DFT results

Q: What does DFT-PBEsol give for a (001)-cut slab of Au3Cu2 (approximately 13 Å in thickness, {111}-oriented in the parent tetragonal frame, zinc in place of the outermost gold)?
A: The average DOS within approximately ±0.2 eV of the Fermi level is 0.290 states/eV per atom.

Task: estimate the r2SCAN+D3(BJ) result for V6Te3Se [Amm2].
Answer: average volume per atom 18.4 Å3/atom